Simulation summary

crystal & space group & functional & energy of mixing from Sb4Se3Te3 and Sb4S3Te3 in the P-1 structure [meV/atom] \\
\hline
ordered Sb2SeS0.5Te1.5 & C2/m & PBEsol & 0.082 \\